Simulation summary

GeSi3C3Sn (P3m1), -0.5% uniaxial strain along [1-100] / GFN1-xTB (tight binding) / density of states within about 0.2 eV of the Fermi level 0.120 states/eV per atom / energy relative to the unstrained cell 0.409 meV/atom / uniaxial stress, positive in tension -0.924 GPa